Computed values

* SbOF3 [P-1], Si_Sb, 2i position, fractional coordinates 0.03, 0.03, 0.21: r2SCAN+rVV10 with HSE06 band edges (remark: further charges may be stable) unpaired electrons (charge 0) 1, unpaired electrons (charge -1) 0.00
* U3CdNa4N8 [R-3m], H_i: r2SCAN with HSE06 band edges unpaired electrons (charge +1) 0.00, unpaired electrons (charge 0) 1, unpaired electrons (charge -1) 0.00
* ordered Hf0.5Zr0.5O2 [P2_1], Hf_i: r2SCAN with HSE06 band edges (remark: further charges may be stable) unpaired electrons (charge +4) 0.00, unpaired electrons (charge +3) 1, unpaired electrons (charge +2) 0.00, unpaired electrons (charge +1) 1, unpaired electrons (charge 0) 0.00
* BaSi7P10 [P1], Mn_Si, Wyck. 1a, frac. coords. 0.41 0.3 0.74: r2SCAN with HSE06 band edges (remark: further charges may be stable) unpaired electrons (charge +2) 3, unpaired electrons (charge -1) 4, unpaired electrons (charge -2) 5